r2SCAN meta-GGA predicts that the ordered Mg0.5Zn2.5Hf2 (110) surface (P4/mmm) (4.6 Å thick film) has a mean distance to the nearest neighbour of 2.779 Å, a distance between the film's outermost nuclei of 2.893 Å and a shortest distance between two atoms of 2.750 Å.
r2SCAN meta-GGA gives the Ta5Fe (110) surface (P4/mmm) (9.0 Å thick film) a mean distance to the nearest neighbour of 2.677 Å, a distance between the film's outermost nuclei of 6.787 Å and a shortest distance between two atoms of 2.549 Å.